| compound | symmetry | case | functional | remark | result |
|---|---|---|---|---|---|
| MoSe2 | - | 2D sheet, +2.4% uniaxial strain in its plane, at right angles to a shortest lattice vector | GGA-PBEsol | - | CBM depth below vacuum 3.91 eV |
| WSeTe | P-6m2, no. 187 | +3% biaxial strain in the (0001) plane, other dimensions held | vdW-DF-cx | doubtful: the gap is so narrow that the bands may be inverted | conduction-band effective mass 0.46 m_0 |
| CsW3Cl9 | P-3, no. 147 | -0.8% biaxial strain in the (0001) plane | r2SCAN meta-GGA | - | lattice strain Δd/d0 of the (0001) planes 0.563 % |
| hexagonal La2O3 | - | -1.5% biaxial strain in the (0001) plane | GGA-PBEsol | - | conduction-band effective mass 1.27 m_0 |
| VOBr | - | sheet, -0.75% biaxial strain in its plane | DFT-LDA | - | computed band gap 0.00 eV |
| MnIrB2P2 | P1, no. 1 | - | GGA-PBEsol | - | unit-cell edge length a 3.224 angstrom; unit cell dimension b 4.155 angstrom; unit cell dimension c 5.344 angstrom; ρ_calc 8.083 g/cm^3; mean nearest-neighbour distance 2.009 angstrom |
| Sc3TiN4 | Pm-3m | on the lattice of YSc3N4 | RPBE | - | density of states N(E) averaged over approximately EF ± 0.2 eV 0.206 states/eV per atom; maximum local spin moment 0.000 μB |
| Mg2SnSiN4 | I-4 | +1.6% uniaxial strain along [001] | r2SCAN meta-GGA | without LO-TO splitting | ω_max(Γ) 784 cm^-1 |
| Ga3As2P | P3m1, no. 156 | - | GGA-PBEsol | - | Hill shear modulus 46.32 GPa; Young's modulus (Voigt–Reuss–Hill average) 114.9 GPa; elastic modulus C11 143.0 GPa; elastic modulus C12 42.66 GPa; elastic modulus C13 34.82 GPa |
| Cd2STe | R3m | +3% uniaxial strain along [1-100] | GGA-PBE | - | computed band gap 0.00 eV |
| B2 PdAl | Pm-3m | - | r2SCAN meta-GGA | - | incompressibility 173 GPa |
| HfSi2O6 | C2, no. 5 | - | DFT-LDA | - | computed smallest valence-to-conduction band gap at the same k-point 5.169 eV |